[transition-state theory on r2SCAN+rVV10] α-cristobalite SiO₂(101) surface with 4.9 single silanol groups/nm², reaction O-GaMe2* + H → O-GaMe(CH2)* + H2 (hydrogen abstraction by a radical; following O-H* + GaMe3 → O-GaMe2* + CH4; the grafted Ga is bonded to one O and one OH of the surface), lateral cell size 1.63 nm² (remark: not checked against measurements): lg(r/s⁻¹) per vacant site for reaction from the gas phase at 100 °C and 1 Torr = 3.5, lg(r/s⁻¹) per vacant site for reaction from the gas phase at 200 °C and 1 Torr = 3.9, lg(r/s⁻¹) per vacant site for reaction from the gas phase at 300 °C and 1 Torr = 4.1, lg(r/s⁻¹) per vacant site for reaction from the gas phase at 400 °C and 1 Torr = 4.3
[transition-state theory on rev-vdW-DF2//r2SCAN+rVV10] biaxially strained (−1.5%) clean Si(001)-(2×1), reaction Ge2H6(g) → GeH3* + GeH3* (dissociative adsorption; the two halves go to facing atoms of two dimer rows) at whichever two nearby dimer atoms give the lowest path (bare Si and bare Si), lateral cell area of 2.29 nm² (remark: r2SCAN+rVV10 missed its lab check on barriers; a state with two lone dangling bonds may have a lower, spin-polarized form): log rate (base 10, s⁻¹ per free site) with the gas at 1 Torr as the initial state, at 400 °C = 1.4, log rate (base 10, s⁻¹ per free site) with the gas at 1 Torr as the initial state, at 600 °C = 1.6, log rate (base 10, s⁻¹ per free site) with the gas at 1 Torr as the initial state, at 800 °C = 1.7, log rate (base 10, s⁻¹ per free site) with the gas at 1 Torr as the initial state, at 1000 °C = 1.8, log₁₀ of the first-order rate constant for reaction from the adsorbed state, in s⁻¹, at 400 °C = 8.1, log₁₀ of the first-order rate constant for reaction from the adsorbed state, in s⁻¹, at 600 °C = 9.1
[transition-state theory on RPBE//r2SCAN+rVV10] H-terminated Si(001)-(2×1) except at the reaction site, reaction Ge2H6(g) → GeH3* + GeH3* (dissociative adsorption) at the two atoms of one dimer (bare Ge and bare Ge), lateral cell area of 2.36 nm² (remark: r2SCAN+rVV10 missed its lab check on barriers): log rate (base 10, s⁻¹ per free site) with the gas at 1 Torr as the initial state, at 400 °C = -6.9, log rate (base 10, s⁻¹ per free site) with the gas at 1 Torr as the initial state, at 600 °C = -5.0, log rate (base 10, s⁻¹ per free site) with the gas at 1 Torr as the initial state, at 800 °C = -3.7, log rate (base 10, s⁻¹ per free site) with the gas at 1 Torr as the initial state, at 1000 °C = -2.8
[transition-state theory on rev-vdW-DF2//r2SCAN+rVV10] Ge(110) surface with its remaining dangling bonds terminated by H, reaction SiCl4(g) → SiCl3* + Cl* (dissociative adsorption) at two bonded surface atoms (bare Ge and bare Ge), lateral cell area of 1.36 nm² (remark: r2SCAN+rVV10 missed its lab check on barriers): log rate (base 10, s⁻¹ per free site) with the gas at 1 Torr as the initial state, at 300 °C = -2.2, log rate (base 10, s⁻¹ per free site) with the gas at 1 Torr as the initial state, at 400 °C = -1.7, log rate (base 10, s⁻¹ per free site) with the gas at 1 Torr as the initial state, at 500 °C = -1.2, log₁₀ of the first-order rate constant for reaction from the adsorbed state, in s⁻¹, at 300 °C = 6.2, log₁₀ of the first-order rate constant for reaction from the adsorbed state, in s⁻¹, at 400 °C = 7.0, log₁₀ of the first-order rate constant for reaction from the adsorbed state, in s⁻¹, at 500 °C = 7.6
[transition-state theory on rev-vdW-DF2//r2SCAN+rVV10] β-Si₃N₄(0001) bearing 6.0 NH₂ groups and 6.0 NH groups per nm², reaction N-H* + HfBr4 → N-HfBr3* + HBr (first ligand exchange), lateral cell area of 1.50 nm² (remark: r2SCAN+rVV10 missed its lab check on barriers; a lower path may exist; the products lie above the transition state): log rate (base 10, s⁻¹ per free site) with the gas at 1 Torr as the initial state, at 100 °C = 2.9, log rate (base 10, s⁻¹ per free site) with the gas at 1 Torr as the initial state, at 200 °C = 2.1, log rate (base 10, s⁻¹ per free site) with the gas at 1 Torr as the initial state, at 300 °C = 1.6, log rate (base 10, s⁻¹ per free site) with the gas at 1 Torr as the initial state, at 400 °C = 1.2